Calculated properties

tetragonal zircon BiVO4 in I41/amd, #141 was studied in HSE06 hybrid DFT, where its calculated band gap equals 3.73 eV.